Q: What does ωB97M-V/SMD//B3LYP-D4 give for the transition state in the aqueous oxidation of the Ge-Ge bond of GeH2(GeH3)-GeH3 (a cluster model of germanium) by H2O2 with HCl (3 further explicit waters, etchant at 1 mol/L, its parts already together, one-step oxidation; at this point: 2 Ge-O bonds form, Ge-Ge breaks, O-O breaks and H transfer) (remark: probably too high, as this functional overestimates saddles with a long O-O bond)?
A: The Ge-Ge WBO (bond to leaving group) is 0.74, the central Ge atomic charge (IAO) is 0.19 e, the partial charge on the leaving germanium from intrinsic atomic orbital analysis is 0.39 e and the Ge-O Wiberg bond order (forming bond) is 0.18.

Q: What does PBE0-D3(BJ)//ωB97X-D3(BJ) give for the gas-phase dissociation SiPhF3 → SiF3 + Ph (remark: not checked against measurements)?
A: The ΔE_diss(0 K) is 4.53 eV.

Q: What does ωB97M-V//PBE0-D3(BJ) give for the gas-phase reaction MoCl5(SH) → MoCl5 + SH (remark: not checked against measurements; unsure, as CCSD(T) disagrees)?
A: The BDE_298 is 46.6 kJ/mol, the Gibbs energy change on reaction at 298 K and 1 bar is 1 kJ/mol, the Gibbs energy change on reaction at 500 K and 1 bar is -31 kJ/mol and the Gibbs energy change on reaction at 700 K and 1 bar is -62 kJ/mol.

Q: What does LAK on r2SCAN geometries give for a Zn atom (bonded to 5 O at 1.90 to 2.35 Å) in amorphous phase of In-Ga-Zn-O with 3:1:2 cation stoichiometry (defect-free, quenched sample 3) (remark: such values missed their lab check; a learned potential made the glass)?
A: The ⁶⁷Zn C_Q is -28.2 MHz.

Task: estimate the rev-vdW-DF2 result for the reaction CH2CHC* → CHCHC* + H* on Ni(111).
Answer: r(C···H) of the scissile bond in the transition structure 1.71 Å, magnitude of the imaginary frequency at the transition state in the rigid-slab approximation 829 cm^-1, Bader charge on the adsorbate in the transition state (net) -0.69 e and zero-point vibrational energy correction to the forward reaction barrier -0.15 eV

Task: estimate the B3LYP-D4/C-PCM result for the second transition state in the aqueous cleavage of the Si-Br bond of SiH3-Br by acid hydrolysis with H3O⁺ (3 further explicit waters, etchant at 1 mol/L, associative path; at this point: Si-Br breaks and H transfer).
Answer: Si–Br_LG distance (LG: leaving group) 3.014 Å and magnitude of the imaginary wavenumber 432 cm^-1

Q: What does HSE06 on r2SCAN geometries give for an O atom (neighbours Ga at 1.81 Å (which has 3 O), Zn at 1.95 Å (4 O), In at 2.05 Å (5 O); 3.09 Å from the defect) at an O vacancy (charge +1; the missing O was bonded to 1 In, 2 Ga and 1 Zn; nearest metals Ga at 1.8 Å, Zn at 2.1 Å, In at 2.3 Å, Ga at 2.3 Å and Ga at 3.4 Å) in InGaZnO4 in the amorphous phase (remark: not checked against measurements; a learned potential made the glass; it may ionize in a larger cell; this form is never the stable one in HSE06)?
A: The oxygen-17 isotropic hyperfine coupling (HFC) is -58.2 MHz, the ¹⁷O hyperfine principal value (smallest in magnitude) is -49.4 MHz, the intermediate-magnitude principal value of the ¹⁷O hyperfine tensor is -50.0 MHz and the largest-magnitude principal value of the ¹⁷O hyperfine tensor is -75.0 MHz.

Task: estimate the PBE0-D3(BJ)/SMD//B3LYP-D4 with no outer waters result for the aqueous conversion of [Sb(C3H2O4)(OH)(H2O)] (seesaw, singlet, ligand bound by 2 carboxyl O) to [Sb(C3H2O4)(OH)] (trigonal pyramidal, singlet, ligand bound by 2 carboxyl O) (balanced by liquid water; ligand, in any protonation state: malonate) (remark: not checked against measurements).
Answer: standard Gibbs energy change at 25 °C 1.8 kJ/mol